Calculated properties

Rh(Me-amd)(CO)2 adsorbed on Rh(111) precovered with 10.2 O per nm², 1.57 nm² cell, Me-amd: N,N'-dimethylacetamidinate
functional: rev-vdW-DF2
adsorbate C–C bond length: 1.48 Å
largest C-O bond length inside the adsorbate: 1.17 Å